{"compound": "amorphous WO3 with 4.1 OH per nm² (a model of tungsten's native oxide) versus methylated amorphous SiO2 (a model of SiOCH), with 2.8 Si-CH3 and 1.4 OH per nm²", "system": "initial uptake of bis(ethylcyclopentadienyl)ruthenium after the inhibitor bis(dimethylamino)dimethylsilane (100 Pa; a full layer wherever it stays), precursor gas at 10 Pa", "method": "transition-state theory on rev-vdW-DF2//r²SCAN+rVV10 (no better than guessing on published processes)", "remark": "this method missed its lab check on sticking probabilities; first steps on ideal surfaces, not a film's selectivity; one patch of a glass that a learned potential made; the slab may have a lower form; this approach missed its lab check on selectivity; uptake on SiOCH may be too high; uptake on oxidised W may be too low", "base-10 logarithm of the oxidized-W-to-SiOCH uptake rate ratio at 150 °C": -25.2, "base-10 logarithm of the oxidized-W-to-SiOCH uptake rate ratio at 250 °C": -21.4, "base-10 logarithm of the oxidized-W-to-SiOCH uptake rate ratio at 350 °C": -18.7}